Simulation summary

formula & theory & remark & energy of the transition state for crossing the sheet, with the free atom as zero [eV] & energy relative to an adatom on the pristine sheet at the transition state for passing through [eV] \\
\hline
single Ir atom on freestanding 1T-PtSe$_2$ monolayer with one Se vacancy in the top Se layer & rev-vdW-DF2 on r2SCAN+rVV10 geometries & the same calculation in r2SCAN+rVV10 missed its lab check; may not be converged & -2.73 & 1.40 \\